Simulation summary

## triclinic Na2YHgF8 (P-1)
DFT-r2SCAN results
energy separation to the next valence band of the same spin: 0.14 eV

## delta-vanadyl phosphate
DFT-r2SCAN results
formation enthalpy: -2.42 eV atom⁻¹
experimental value: VO(PO4) (phase not stated): formation enthalpy -1658.5 kJ/mol (298 K)